Simulation summary

[r2SCAN shifted to the HSE06 gap] PtCrSnO₆ (P4₂nm): computed absorption edge offset above Eg = 0.06 eV, direct absorption onset at α = 10 μm⁻¹ = 1.65 eV, coefficient of direct absorption for 589 nm light = 44 per μm, ideal solar cell efficiency η (thickness L = 0.5 μm, direct absorption) = 28.8 %
[r2SCAN shifted to the HSE06 gap + SOC] CsLiZnTe₂ (I4̄m2): computed absorption edge offset above Eg = 0.10 eV, direct absorption onset at α = 10 μm⁻¹ = 3.09 eV, coefficient of direct absorption for 589 nm light = 0.00 per μm, ideal solar cell efficiency η (thickness L = 0.5 μm, direct absorption) = 15.1 %
[r2SCAN+rVV10 shifted to the HSE06 gap] PrSmCl₃ (C2/m) (remark: 4f levels left out): computed absorption edge offset above Eg = 0.04 eV, direct absorption onset at α = 10 μm⁻¹ = 1.36 eV, coefficient of direct absorption for 589 nm light = 20 per μm, ideal solar cell efficiency η (thickness L = 0.5 μm, direct absorption) = 31.3 %
[r2SCAN+rVV10 shifted to the HSE06 gap] K₄ScPu₃S₈ (R3̄m): computed absorption edge offset above Eg = 0.00 eV, direct absorption onset at α = 10 μm⁻¹ = 2.28 eV, coefficient of direct absorption for 589 nm light = 0.00 per μm, ideal solar cell efficiency η (thickness L = 0.5 μm, direct absorption) = 19.6 %
[r2SCAN shifted to the HSE06 gap] NaPu(PO₄)₂ (C2/m): computed absorption edge offset above Eg = 0.14 eV, direct absorption onset at α = 10 μm⁻¹ = 2.73 eV, coefficient of direct absorption for 589 nm light = 4.7 per μm, ideal solar cell efficiency η (thickness L = 0.5 μm, direct absorption) = 19.6 %
[r2SCAN shifted to the HSE06 gap + SOC] Li₂PbGeSe₄ (I4̄2m): computed absorption edge offset above Eg = 0.18 eV, direct absorption onset at α = 10 μm⁻¹ = 2.30 eV, coefficient of direct absorption for 589 nm light = 6.5 per μm, ideal solar cell efficiency η (thickness L = 0.5 μm, direct absorption) = 23.8 %
[r2SCAN+rVV10 shifted to the HSE06 gap] Bi2OS2 (P4/nmm): computed absorption edge offset above Eg = 0.00 eV, direct absorption onset at α = 10 μm⁻¹ = 1.75 eV, coefficient of direct absorption for 589 nm light = 29 per μm, ideal solar cell efficiency η (thickness L = 0.5 μm, direct absorption) = 32.7 %
[r2SCAN+rVV10 shifted to the HSE06 gap] K2Ag2SnTe4 (Fmm2): computed absorption edge offset above Eg = 0.61 eV, direct absorption onset at α = 10 μm⁻¹ = 2.03 eV, coefficient of direct absorption for 589 nm light = 15 per μm, ideal solar cell efficiency η (thickness L = 0.5 μm, direct absorption) = 18.3 %